* Pb₂H₂Cl₄ [P2₁/c]: DFT-LDA directional harmonic mean hole mass ⟨1/mh*⟩⁻¹ 0.915 m0